Simulation summary

Q: What does DFT-PBEsol give for GaNi4Zr2Sb in P-3m1?
A: The second-order elastic constant C33 is 245.2 GPa, the second-order elastic constant C44 is 72.68 GPa, the ν_H is 0.309, the polycrystalline P-wave velocity is 5.566 km s⁻¹, the polycrystalline shear wave velocity is 2.926 km s⁻¹ and the θ_D^el is 396.3 K.